hydroxylated α-cristobalite SiO2(101) (single silanols, 4.9 OH/nm²), reaction Ta-O-H* + SiH3(NiPr2) → Ta-O-SiH3* + HNiPr2 (next cycle's ligand exchange; following O-H* + TaCl5 → O-TaCl4* + HCl and then O-TaCl4* + H2O → O-TaCl3(OH)* + HCl and then O-TaCl3(OH)* + H2O → O-TaCl2(OH)2* + HCl and then O-TaCl2(OH)2* + H2O → O-TaCl(OH)3* + HCl and then O-TaCl(OH)3* + H2O → O-Ta(OH)4* + HCl; the grafted Ta is bonded to one O and one OH of the surface), 1.63 nm² cell by HSE06-D3(BJ)//r2SCAN+rVV10 with a ωB97M-V cluster correction (remark: not checked against measurements) => binding energy of the reactant to the surface (negative if bound) -0.92 eV, net energy change from isolated reactants to isolated products -0.92 eV, reaction energy ΔE_r before product desorption, referenced to the separated reactants -1.48 eV, desorption energy of the gas-phase product 0.55 eV
clean β2(2×4)-reconstructed InAs(001), reaction H2(g) → H* + H* (dissociative adsorption) at the two atoms of one dimer (bare As and bare As), the dimer is a top one, 2.96 nm² cell by HSE06-D3(BJ)//r2SCAN+rVV10 (remark: not checked against measurements) => E_ads of the unreacted molecule (negative = bound) -0.13 eV, reaction energy ΔE, separated reactants → product 0.73 eV
clean Ir(111), etch step CH3Cl(g) → CH3 (on 1 Ir) + Cl (on 3 Ir) (CH3Cl breaking its C-Cl bond), 1.02 nm² cell by r2SCAN+rVV10 (remark: not checked against measurements) => adsorption energy E_ads prior to reaction, with negative values for exothermic adsorption -0.68 eV, ΔE_rxn (separated reactants → product) -1.65 eV
(2×1)-reconstructed Ge(100) surface with one OH/H pair on every dimer and all OH on the same side of the row, etch step (*Ge)2(*GeH)Ge(OH) + HCl(g) → (*Ge)2GeCl(OH) + *GeH2 (HCl breaking the Ge-Ge dimer bond), at the Ge that starts bonded to O at 1.80, Ge at 2.44, Ge at 2.45 and Ge at 2.51 Å, whose 2.51 Å bond breaks, 1.28 nm² cell by rev-vdW-DF2//r2SCAN+rVV10 (remark: not checked against measurements; a proton is already shared or passed in the adsorbed state) => adsorption energy ΔE_ads of the unreacted species (more negative = more strongly bound) -0.81 eV
a-InGaZnO4 slab with a surface OH concentration of 6.9 per nm², reaction OH* + aniline → NHPh* + H2O (surface group's replacement), 1.16 nm² cell by r2SCAN+rVV10 (remark: not checked against measurements; one patch of a glass that a learned potential made) => binding energy of the reactant to the surface (negative if bound) -1.32 eV, ΔE_rxn (separated reactants → separated products, best site found) -0.33 eV, reaction energy ΔE_r before product desorption, referenced to the separated reactants -0.90 eV
clean Cu(110), reaction H2 → H* + H* (dissociative adsorption), 1.08 nm² cell by rev-vdW-DF2//r2SCAN+rVV10 (remark: not checked against measurements) => E_ads of the unreacted molecule (negative = bound) -0.02 eV, reaction energy ΔE, separated reactants → product -0.31 eV
HfF4 in amorphous form, ligand transfer F* + CCl4 → Cl* + CFCl3, which hands Cl to a top Hf atom (originally bonded to 6 F), 1.39 nm² cell by ωB97M-V//r2SCAN+rVV10 (remark: not checked against measurements; one site of one small amorphous model) => adsorption energy E_ads prior to reaction, with negative values for exothermic adsorption -0.49 eV, energy of reaction between the separated reactants and the separated products -0.04 eV, ΔE from separated reactants to adsorbed products, prior to desorption -0.31 eV, product desorption energy 0.27 eV
clean w-ZnO(10-10), etch step NF3(g) → F (on 1 Zn) + F (on 2 Zn) + NF (on 1 O), with the surface's Zn-O formed, and Zn-O parted (NF3 breaking its N-F bond), 1.34 nm² cell by RPBE//r2SCAN+rVV10 (remark: not checked against measurements) => adsorption energy ΔE_ads of the unreacted species (more negative = more strongly bound) 0.18 eV, ΔE (separated reactants → product) -2.46 eV